Simulation summary

CH3O adsorbed on the Ru(0001) surface precovered with 5.9 × 10^14 CO/cm², supercell area of 1.02 nm²
functional: rev-vdW-DF2
remark: this method missed its lab check on clean surfaces
formation energy relative to CH4(g), H2O(g) and H2(g): 0.20 eV
adsorption energy difference from the bare surface (positive if weaker): -0.14 eV

clean bixbyite-type Y2O3(111), etch step *OH + *OH → *O + H2O(g) (H2O forming from OH and a neighbouring OH; once the site has reacted with 2 HBr), cell area 1.94 nm²
functional: RPBE//r2SCAN+rVV10
remark: not checked against measurements; other bonds change too; the initial surface may have a lower form
reaction energy (to the separated products, at the best site found): 2.41 eV

initially clean Al(100) surface with F at a coverage of 12.6 × 10¹⁴ cm⁻², recoil ejection of F from the surface, single trajectory, topmost F bonded to 2 Al atoms of the slab and given 9.717 eV of kinetic energy along the outward normal, 1.27 nm² supercell, T = 0 K
functional: r2SCAN molecular dynamics
remark: the fragment may still share charge with the slab where its flight was stopped
surface-normal KE of F (t = 5.56 fs): 8.28 eV
surface-normal KE of F (t = 11.84 fs): 6.03 eV
surface-normal KE of F (t = 17.94 fs): 4.51 eV
surface-normal KE of F (t = 26.51 fs): 3.22 eV
surface-normal KE of F (t = 36.59 fs): 2.39 eV
surface-normal KE of F (t = 46.11 fs): 1.98 eV

aqueous oxidation of the Ge-Ge bond of GeH3-GeH3 (a cluster model of germanium) by H2O2 with HF, one-step oxidation by 1 molar preassociated etchant with 3 added explicit waters
functional: LC-ωPBE-D3(BJ)/SMD//B3LYP-D4
remark: this method missed its lab check; B3LYP-D4 and ωB97M-V disagree, so the saddle may be misplaced; ωB97M-V's barriers for Ge and SiGe are far above those from measured etch rates
Gibbs energy of activation at 25 °C taken as the largest increase from the reactants or any preceding minimum: 196.6 kJ/mol
log10 of the pseudo-first-order Eyring rate constant per bond in s⁻¹ at 25 °C and 1 mol/L preassociated etchant: -21.7

gaseous PtBr2(CO), name: dibromo(carbonyl)platinum
functional: binary-encounter-Bethe (BEB) theory on G0W0 levels//ωB97X-D3(BJ)
remark: not checked against measurements
total electron ionization cross section at 70 eV: 17.4 Å²
total electron ionization cross section at 100 eV: 16.7 Å²
total electron ionization cross section at 200 eV: 13.2 Å²
total electron ionization cross section at 500 eV: 7.72 Å²
total electron ionization cross section at 1000 eV: 4.68 Å²

Ge(110), with one F on each top Ge atom, etch step (*Ge)(*GeF)GeF2 + HF(g) → (*GeF)GeF3 + *GeH (HF breaking the Ge-Ge back bond; once the site has reacted with 1 F2), 1.36 nm² cell
functional: transition-state theory on HSE06-D3(BJ)//r2SCAN+rVV10
remark: r2SCAN+rVV10 missed its lab check on barriers
log10 of the reaction rate per free site in s⁻¹ from the gas phase at 1 Torr and 25 °C: -13.5
log10 of the reaction rate per free site in s⁻¹ from the gas phase at 1 Torr and 250 °C: -6.7
log10 of the reaction rate per free site in s⁻¹ from the gas phase at 1 Torr and 600 °C: -3.0
base-10 logarithm of the first-order rate constant in s⁻¹ for reaction of the adsorbed reactant at 25 °C: -8.7
base-10 logarithm of the first-order rate constant in s⁻¹ for reaction of the adsorbed reactant at 250 °C: 0.0
base-10 logarithm of the first-order rate constant in s⁻¹ for reaction of the adsorbed reactant at 600 °C: 4.7

gas-phase dissociation SeMePh⁺ → SeMe⁺ + Ph
functional: ωB97M-V//ωB97X-D3(BJ)
remark: not checked against measurements
E_diss at 0 K: 4.26 eV

reaction Ti(N(CH3)2)CpN* → Ti(N(CH3)2)(Cp)* + N* on N/Ti-terminated TiN(100)
functional: optB88-vdW//rev-vdW-DF2
remark: the same calculation in rev-vdW-DF2 missed its lab check
activation barrier relative to the adsorbed reactant: 2.83 eV

Ga-Zn-O in the amorphous phase (Ga:Zn at. ratio 5:1), O atom (bonded to 3 Ga; 2.74 Å from the defect) at an O vacancy (charge 0; the missing O was bonded to 3 Ga; nearest metals Ga at 1.4 Å, Ga at 1.6 Å, Ga at 2.0 Å, Ga at 2.8 Å and Zn at 3.1 Å)
functional: r²SCAN
remark: such values missed their lab check; a learned potential made the glass
¹⁷O quadrupole coupling C_Q (eQV_zz/h): 4.74 MHz
quadrupolar asymmetry parameter η_Q: 0.83

orthorhombic zirconium silicide (ZrSi2) (space group #63), (100)-oriented surface, C49 structure, axes c < a < b, 16.6 Å slab relaxed in the 1×1 cell, cut through an atomic plane whose atoms are split between the two faces, 1 Zr + 1 Si per cell outermost on one face and 1 Zr + 3 Si per cell on the other, face with 1 Zr + 1 Si per cell outermost, Zr atom 1.71 Å below the outermost atom
functional: r²SCAN
remark: r2SCAN probably overstates the clean faces' magnetism
outward displacement from the ideal bulk position: 0.09 Å
lateral atomic relaxation from the bulk-truncated position: 0.26 Å
partial charge from Bader analysis: 1.34 e
d_min(Zr-Si): 2.668 Å
on-site magnetic moment m: 0.04 Bohr magnetons

short-circuited RhAl(001)/Zn0.67Mg0.33O(0001)/RhAl(001) capacitor with a wurtzite film and Al-terminated electrodes, thickness 8 cation planes, zigzag-chain ordered alloy (minority cation), CsCl-type RhAl electrodes strained to the film's lattice, monodomain
functional: PBEsol with a finer k-mesh on r2SCAN+rVV10 geometries
remark: the same calculation in HSE06 missed its lab check; the electrode is strained by up to 5.8%; an interface reacted; a band edge is near the Fermi level in r2SCAN+rVV10, so carriers may spill into the film
Φ_n (P pointing away from the interface): -0.92 eV
electron barrier height for polarization directed toward the interface: -0.40 eV
Schottky barrier for holes Φ_Bp (P away from the contact): 2.53 eV
Schottky barrier for holes Φ_Bp (P toward the contact): 2.00 eV

SiH3CH3(ads) → CH3(ads) + SiH3(ads) on Si-terminated MoSi2(112) (tetragonal phase) precovered with 12.1×10¹⁴ O atoms/cm², supercell area of 1.24 nm²
functional: harmonic transition-state theory on r2SCAN+rVV10//rev-vdW-DF2
remark: the same calculation in rev-vdW-DF2 missed its lab check on clean surfaces' barriers; the surface itself rearranges; the layer rearranges into a higher form than its reference, and a lower one may exist; the layer has a lower arrangement that the search missed; may include a further rebuilding of the surface; only an estimate, as no saddle converged
log10(k_rev/s⁻¹) at 300 °C, per site at unit coverages: -5.5